compound & case & theory & remark & result \\
\hline
cleavage of the Si–Si bond in the Si cluster model SiH$_{2}$(OH)-SiH$_{3}$ by aqueous HF$_{2}$⁻ & 3 additional explicit H₂O, etchant at 1 mol L⁻¹, associative reaction path & LC-ωPBE-D3(BJ)/SMD//B3LYP-D4 & this method missed its lab check & ΔG‡ at 25 °C (maximum rise in G from the reactants or any prior minimum) 80.9 kJ/mol; log10 k (Eyring, per bond, k in s⁻¹, 25 °C, 1 M etchant) -1.4 \\
SiH(GeH$_{3}$)$_{2}$-H + HF$_{2}$⁻ (aqueous Si-H cleavage, SiGe cluster model) & 3 additional explicit H₂O, etchant at 1 mol L⁻¹, associative reaction path & ωB97M-V/SMD//B3LYP-D4 & this method missed its lab check & ΔG‡ at 25 °C (maximum rise in G from the reactants or any prior minimum) 79.8 kJ/mol; log10 k (Eyring, per bond, k in s⁻¹, 25 °C, 1 M etchant) -1.2; decimal logarithm of the second-order Eyring rate coefficient per bond in dm³ mol⁻¹ s⁻¹ at 25 °C and infinite dilution -1.2 \\
aqueous cleavage of the Ga-O bond of Ga(OH)2(H2O)-OSn(OH)3 (a cluster model of an oxide of In, Ga, Zn or Sn, such as IGZO or ITO) by water & hydrolytic cleavage in neat water with 3 additional explicit waters & ωB97M-V/C-PCM//B3LYP-D4 & this method missed its lab check; the metal has fewer neighbors than in many solids, so may react far more easily than its film; the metal may hold too few waters; ωB97M-V's barriers on metals are below measured ones; forms with a further bridge, which can be much lower, were left out & ΔG‡ at 25 °C (maximum rise in G from the reactants or any prior minimum) 28.6 kJ/mol; per-bond log10 TST rate (rate in s⁻¹) in water alone at T = 25 °C 7.8 \\
aqueous cleavage of the Si-Cl bond of Si(OSiH3)2(OH)-Cl (a cluster model of SiO2 with leftover Cl) by F⁻ & 3 additional explicit water molecules, 1 M etchant, direct pathway without an adduct, not the lowest path found & LC-ωPBE-D3(BJ)/SMD//B3LYP-D4 & this method missed its lab check & ΔG‡ at 25 °C (maximum rise in G from the reactants or any prior minimum) 46.3 kJ/mol \\